{"compound": "Be3Mn2Ge", "space_group": "P63/mmc, #194", "method": "DFT (r2SCAN)", "incompressibility [GPa]": 107}
{"compound": "cubic Laves phase Ni2Y", "method": "DFT (PBE)", "incompressibility [GPa]": 118}
{"compound": "Fe3BO6", "space_group": "Pnma, #62", "method": "r²SCAN+U", "incompressibility [GPa]": 197}
{"compound": "Sn2Pt3Pd3Ge", "space_group": "P-62m, #189", "method": "DFT (r2SCAN)", "incompressibility [GPa]": 170}
{"compound": "WSi4ON6", "space_group": "P-6m2, #187", "method": "r²SCAN+rVV10", "incompressibility [GPa]": 122}
{"compound": "VZrF6", "space_group": "Fm-3m, #225", "method": "DFT (r2SCAN)", "incompressibility [GPa]": 84}
{"compound": "Zr2MgN3", "space_group": "Immm, #71", "method": "DFT (r2SCAN)", "incompressibility [GPa]": 225}
{"compound": "CoTi2B2", "space_group": "P4/mbm, #127", "method": "DFT (r2SCAN)", "incompressibility [GPa]": 213}
{"compound": "calcium metaplumbate", "space_group": "Pnma, #62", "method": "DFT (r2SCAN)", "incompressibility [GPa]": 130}
{"compound": "PtRuMn2", "space_group": "I4/mmm, #139", "method": "DFT (r2SCAN)", "incompressibility [GPa]": 187}
{"compound": "CrKTe2", "space_group": "P-3m1, #164", "method": "r²SCAN+rVV10", "incompressibility [GPa]": 38}
{"compound": "InLu3C", "space_group": "Pm-3m, #221", "method": "DFT (r2SCAN)", "incompressibility [GPa]": 94}
{"compound": "Tc2FeBe3", "space_group": "P63/mmc", "system": "no spin", "method": "DFT (r2SCAN)", "incompressibility [GPa]": 244}
{"compound": "Th2SbTe", "space_group": "R-3m, #166", "method": "DFT (r2SCAN)", "incompressibility [GPa]": 83}
{"compound": "Cd3Li6As4", "space_group": "R3m, #160", "method": "DFT (r2SCAN)", "incompressibility [GPa]": 47}
{"compound": "Fe2W", "space_group": "P63/mmc, #194", "system": "spin polarization neglected", "method": "DFT (r2SCAN)", "incompressibility [GPa]": 332}